Simulation summary

1. aluminum antimonide AlSb (F$\bar{4}$3m), Ta$_{\mathrm{Al}}$ center, site fraction 1/27: r2SCAN+D3(BJ)-ATM net spin moment of the cell 2 μB, largest spin moment on one atom 1.268 μB
2. indium gallium sulfide InGa$_3$S$_4$ (R3m), Sn$_{\mathrm{Ga}}$ center (site 1 of 3), site fraction 1/12: r2SCAN+rVV10 (remark: doubtful: the moment doesn't fit the electron count, so bands are partly filled on this k-mesh) net spin moment of the cell 0.704 μB, largest spin moment on one atom 0.098 μB
3. BrCoO$_2$Sr (Cmcm), Te$_{\mathrm{Br}}$ center, site fraction 1/6: HSE03 net spin moment of the cell 11 μB, largest spin moment on one atom 1.927 μB
4. Al$_{2}$Ru (Fddd, no. 70), ruthenium-site chlorine, 1 in every 8 substituted: HSE06 (remark: doubtful) net spin moment of the cell 0.250 μB, largest spin moment on one atom 0.043 μB
5. InSiTe3 (P-31m), Bi substituting for Si, 25% Bi: r2SCAN+D3(BJ) (remark: doubtful) net spin moment of the cell 1 μB, largest spin moment on one atom 0.248 μB
6. MgS$_4$Se$_4$Zn$_7$ (P3m1), I$_{\mathrm{Se}}$ center (site 3 of 4), 25% I doping: PBEsol (remark: doubtful) net spin moment of the cell 0.469 μB, largest spin moment on one atom 0.103 μB
7. Al3BP3As (Pmm2), Se substituting for As, 1 in 4: M06-SX (remark: doubtful) net spin moment of the cell 0.000 μB, largest spin moment on one atom 0.000 μB
8. SrB2PtO6 (R-3), Ge substituting for B, 12.5% Ge: r2SCAN net spin moment of the cell 1 μB, largest spin moment on one atom 0.630 μB